Computed values

| Formula | Theory | Fermi-level penetration into the slab's own bands [eV] | log10 of the n-type specific contact resistivity [Ω cm²] | log₁₀(p-type contact resistivity ρc) [Ω cm²] |
|---|---|---|---|---|
| type-B CoSi2 on silicon doped at 2.5 × 10²⁰ cm⁻³ with boron occupying 2/3 of the sites in plane 1 | VASP (PBE) | 0.16 | -8.19 | -9.24 |